Computed values

LaYBi in P4/nmm, (100) surface, 6.9 Å film | HISS | density of states within about 0.2 eV of the Fermi level 1.024 states/eV per atom
α-TeVO4(001) surface, thickness t = 18.1 Å | HSE06 | electron affinity 3.86 eV
Ca2Ni4AlSi3 in C222, No. 21, Pb_{Si} defect (4-fold site), 1/9 substitution | PBEsol | substitution energy 1.58 eV
Mg4VO5(001) surface in I4/m, No. 87, thickness t = 6.4 Å | HSE06 (remark: not the ground state) | largest spin moment on one atom 2.413 μB
CoIn in P6/mmm | SOGGA | density of states within about 0.4 eV of the Fermi level 1.107 states/eV per atom | spin polarisation near the Fermi level -59.66 % | largest spin moment on one atom 0.927 μB
In5Al2As4Sb3 in Cm, Zn substituting for Al (next to 3 As and 1 Sb), 1 in 6 | SOGGA11 (remark: doubtful: it includes the strain energy of another functional's geometry) | substitution energy 0.62 eV
Mg4ZrZn5(110) surface in P4/mmm, No. 123, thickness t = 9.1 Å | TASK | work function 3.51 eV
Ag2GeTe3(010) surface in Cc, No. 9, thickness t = 20.0 Å | r²SCAN+rVV10 | ionization potential 5.08 eV
RhIn2 in Fm-3m, No. 225 | HSE06 (remark: doubtful: it includes the strain energy of another functional's geometry) | energy of formation -0.46 eV per atom
BaCoTe2O8 in C2/m | PBEsol | net moment 0.25 μB per atom
In3Al4P6As in Cm, No. 8 | LDA | calculated widest gap near the Fermi level 1.394 eV | calculated gap between filled and empty levels 1.394 eV
chalcopyrite CdSiAs2 in I-42d | PET-OMAD-S (machine-learned potential) | energy of formation -0.10 eV per atom [experiment: formation enthalpy -74.5 kJ/mol]
CuCoGaO4 in Imma, No. 74, Ni_{Co} defect, 1/4 substitution | PBEsol (remark: not the ground state; doubtful) | substitution energy 0.60 eV
MnRh2In in Fm-3m, No. 225, Pb_{In} defect, 1/8 substitution | PBEsol+DMFT (remark: not the ground state) | largest lasting moment of a d shell in the paramagnet 4.032 μB | largest instantaneous moment of a d shell 4.128 μB
TaIrRh in P6_3/mmc, No. 194 | HSE06 (remark: doubtful: it includes the strain energy of another functional's geometry) | energy of formation -0.73 eV per atom
Ca2Pd9Sb4 in P-3m1, No. 164 | r²SCAN+SOC | density of states within about 0.4 eV of the Fermi level 0.455 states/eV per atom
SnZnO2 in Pm | HISS | calculated widest gap near the Fermi level 2.261 eV | calculated gap between filled and empty levels 2.261 eV
FeCu2Al4 in I4/mmm, (101) surface, 11.5 Å film | r²SCAN+rVV10 | work function 4.59 eV
Nb2GaC MAX phase, Ge_{Ga} defect, 1/8 substitution | PBEsol | substitution energy -0.03 eV
SnZn2HgS4 in P-42m | HSE06 | highest zone-centre vibration of the computed cell 287.1 cm⁻¹
Nb2Co2Cu in P4/mbm | PBEsol | volume 13.6 Å³ per atom
Zr2SSeTe2 in Pm, sheet, 4 layers | rVV10 | cleavage energy 0.42 J/m²
BaPb2Ti3O9 in Pm, No. 6, Ba_{Pb}^{0} defect (site 1 of 2), 30 atoms per supercell, pure elements as reference | r2SCAN | defect formation energy -4.33 eV
Rh3Sn(10-10) surface in P6_3/mmc, No. 194, thickness t = 4.8 Å | HSE06 | work function 4.64 eV